We ran PBE+D3(BJ) on a neutral molybdenum-on-tantalum antisite defect in TaMoS₂Se₂ (P6̄m2, No. 187) (24-atom simulation cell) (remark: doubtful) and found that its density of states within about 0.4 eV of the Fermi level is 0.332 states/eV per atom.
When a manganese substitutional on cobalt in ZrCo₂Si₂ (I4/mmm, No. 139) (1 out of 10) is calculated with DFT (PBE), the density of states within about 0.4 eV of the Fermi level is 0.635 states/eV per atom.
When a neutral germanium-on-tin antisite defect (next to 1 Ge and 3 Si) in ordered Sn₀.₂Ge₀.₁Si₀.₇ (Cm, No. 8) (30-atom simulation cell) is calculated with DFT (PBEsol) (remark: doubtful: it relaxed to a cell whose proportions differ from the given one's by over 8%), the density of states within about 0.4 eV of the Fermi level is 0.097 states/eV per atom.
When PtSeTe (P3̄m1, No. 164) is calculated with r2SCAN+rVV10, the density of states within about 0.4 eV of the Fermi level is 0.340 states/eV per atom.